Simulation summary

| Formula | Symmetry | Method | Calculated bandgap [eV] |
|---|---|---|---|
| Ca5Ni4 | C2/m | r²SCAN | 0.00 |